gas-phase reaction Cd(OEt)2 → CdH(OEt) + MeCHO
functional: CCSD(T)//PBE0-D3(BJ)
remark: not checked against measurements
reaction enthalpy at 298 K: 50.6 kJ/mol